Y2O2S in C2/c by DFT-PBEsol (remark: without LO-TO splitting) => highest-frequency Γ mode without LO–TO splitting 574 cm⁻¹
monoclinic Al2BiInP2 in Cm, #8 by DFT-r2SCAN (remark: without LO-TO splitting) => highest-frequency Γ mode without LO–TO splitting 433 cm⁻¹
YAg5 in F-43m by HISS (remark: without LO-TO splitting) => highest-frequency Γ mode without LO–TO splitting 242 cm⁻¹
Ta4CuPtAl4 in Amm2 by DFT-PBEsol (remark: without LO-TO splitting) => highest-frequency Γ mode without LO–TO splitting 356 cm⁻¹